{"compound": "SnCuBa", "space_group": "C2/m", "method": "rMS-RPBEl", "remark": "doubtful: it includes the strain energy of another functional's geometry", "formation energy per atom [eV atom⁻¹]": -0.43}
{"compound": "Pb4Cd2O4Br3Cl", "space_group": "P1", "method": "r2SCAN+rVV10", "formation energy per atom [eV atom⁻¹]": -1.38}
{"compound": "Pd₂GdSiGe", "space_group": "Cmcm", "method": "BEEF-vdW", "remark": "doubtful: it includes the strain energy of another functional's geometry", "formation energy per atom [eV atom⁻¹]": -0.79}
{"compound": "Ga₂In₄PAs₅", "space_group": "Pm", "method": "HSE06 hybrid DFT", "formation energy per atom [eV atom⁻¹]": -0.38}
{"compound": "Pb₂CN₂Br₂", "space_group": "C2/m", "method": "HSE06 hybrid DFT", "formation energy per atom [eV atom⁻¹]": -0.42}
{"compound": "BiSnAu", "space_group": "R3", "method": "MACE-MPA-0 (machine-learned potential)", "formation energy per atom [eV atom⁻¹]": -0.05}
{"compound": "Al₂PdPt₈", "space_group": "C2/m", "method": "r2SCAN+SOC", "formation energy per atom [eV atom⁻¹]": -0.48}
{"compound": "InSiO₃", "space_group": "P3̄1m", "method": "r2SCAN meta-GGA", "formation energy per atom [eV atom⁻¹]": -2.17}
{"compound": "Sn₆Pd₄La", "space_group": "I4̄2m", "method": "BEEF-vdW", "remark": "doubtful: it includes the strain energy of another functional's geometry", "formation energy per atom [eV atom⁻¹]": -0.45}
{"compound": "Ta6Te3S", "space_group": "Amm2", "method": "rev-vdW-DF2", "formation energy per atom [eV atom⁻¹]": -0.34}
{"compound": "Bi₂Sc₆SbSe₃", "space_group": "C2/m", "method": "DFT (PBEsol)", "formation energy per atom [eV atom⁻¹]": -1.23}
{"compound": "La4Ni4Ge2AsP", "space_group": "Imm2", "method": "BEEF-vdW", "remark": "doubtful: it includes the strain energy of another functional's geometry", "formation energy per atom [eV atom⁻¹]": -0.92}
{"compound": "Cu₂Ag₃", "space_group": "R3̄m", "method": "PET-OMat-S (machine-learned potential)", "formation energy per atom [eV atom⁻¹]": 0.09}
{"compound": "V₃Te₄Se₂", "space_group": "Cm", "method": "r2SCAN+D3(BJ)", "formation energy per atom [eV atom⁻¹]": -0.50}
{"compound": "BeNaP", "space_group": "P6̄m2", "method": "HSE06 hybrid DFT", "formation energy per atom [eV atom⁻¹]": -0.51}
{"compound": "Mo₂VNb₃Si₄", "space_group": "Amm2", "method": "DFT (PBEsol)", "formation energy per atom [eV atom⁻¹]": -0.57}
{"compound": "Y₈ON₃", "space_group": "C222", "method": "DFT-LDA", "remark": "doubtful: it includes the strain energy of another functional's geometry", "formation energy per atom [eV atom⁻¹]": -1.66}
{"compound": "Co6NiAgCu4", "space_group": "Cm", "method": "HSE06 hybrid DFT", "formation energy per atom [eV atom⁻¹]": 0.02}
{"compound": "Cu₄Hf₃Si₄", "space_group": "Immm", "method": "DFT (PBEsol)", "formation energy per atom [eV atom⁻¹]": -0.58}
{"compound": "La3Al4Sn2", "space_group": "C2/m", "method": "optB88-vdW", "remark": "doubtful: it includes the strain energy of another functional's geometry", "formation energy per atom [eV atom⁻¹]": -0.58}
{"compound": "PdZr₆Te₂", "space_group": "P6̄2m", "method": "r2SCAN meta-GGA", "formation energy per atom [eV atom⁻¹]": -0.69}
{"compound": "LaMg₅Sr₄", "space_group": "P4/mmm", "method": "rMS-RPBEl", "remark": "doubtful: it includes the strain energy of another functional's geometry", "formation energy per atom [eV atom⁻¹]": -0.04}
{"compound": "Ag₂Au₃Pt₂", "space_group": "C2/m", "method": "MACE-MPA-0 (machine-learned potential)", "formation energy per atom [eV atom⁻¹]": -0.02}
{"compound": "TlHg₂AgS₄", "space_group": "I4̄2m", "method": "DFT-LDA", "remark": "doubtful: it includes the strain energy of another functional's geometry", "formation energy per atom [eV atom⁻¹]": -0.24}
{"compound": "BiSc₅Te₄", "space_group": "Immm", "method": "DFT-LDA", "remark": "doubtful: it includes the strain energy of another functional's geometry", "formation energy per atom [eV atom⁻¹]": -1.15}
{"compound": "Co4PdNi", "space_group": "P3m1", "method": "r2SCAN meta-GGA", "formation energy per atom [eV atom⁻¹]": 0.04}
{"compound": "BiPd₃Hf₃Sb₂", "space_group": "P6̄2m", "method": "DFT (PBEsol)", "formation energy per atom [eV atom⁻¹]": -0.49}
{"compound": "Ga₃Ni₉B₂C", "space_group": "P3̄m1", "method": "PET-OMat-S (machine-learned potential)", "formation energy per atom [eV atom⁻¹]": -0.16}
{"compound": "Al₄Ga₂La", "space_group": "Cmmm", "method": "DFT-LDA", "remark": "doubtful: it includes the strain energy of another functional's geometry", "formation energy per atom [eV atom⁻¹]": -0.30}
{"compound": "NiFeTe", "space_group": "P3̄m1", "system": "two-dimensional crystal, 1 layer", "method": "HSE06+D3(BJ)", "remark": "doubtful: it includes the strain energy of another functional's geometry", "formation energy per atom [eV atom⁻¹]": -0.12}
{"compound": "Pt7Cu5", "space_group": "P4mm", "method": "r2SCAN meta-GGA", "formation energy per atom [eV atom⁻¹]": -0.11}
{"compound": "antiperovskite Ba3SnO", "space_group": "Pm-3m", "method": "r2SCAN meta-GGA", "formation energy per atom [eV atom⁻¹]": -1.62}